formula	space group	case	theory	remark	result
galena (PbS)	Fm-3m	Co on Pb's site	r2SCAN+rVV10	-	shortest Co–S separation, defect charge 0 2.37 Å; displacement of Co from the lattice site in charge state 0 0.65 Å; shortest Co–S separation, defect charge -1 2.31 Å; displacement of Co from the lattice site in charge state -1 1.23 Å
Ge4Se3S	P-1	Co_i, chemically ordered alloy	DD-RSH-CAM	this charge state isn't settled	shortest Co–S separation, defect charge +2 2.36 Å; shortest Co–S separation, defect charge +1 2.31 Å; shortest Co–S separation, defect charge 0 2.35 Å; shortest Co–S separation, defect charge -1 2.33 Å